Computed values

With PBEsol, we obtain for antimony-doped wurtzite AlN (33.3% of cation sites) (zero stress, single Al32Sb16N48 SQS, monodomain state) (remark: the same calculation in r2SCAN+rVV10 missed its lab check; the gap is narrow, which makes responses unsure; functionals disagree widely) a piezoelectric strain coefficient d33 of 5.0 pm/V and a d33,f (clamped film, along c) of 4.77 pm/V.
With HISS, we obtain for a near-interface Si dangling bond backed by three N, Si3N4 on the polar faces of Al0.25Ga0.75N (1.0 Å into the amorphous Si3N4 from interface 2, the N face, (000-1), of Al0.25Ga0.75N against Si3N4, total charge +1, reaction: Si-H + H on an anion → bare Si + H2) (remark: one path at one site in one model; the bonds that change differ from those named; not checked against measurements) a barrier for the forward reaction of 1.98 eV.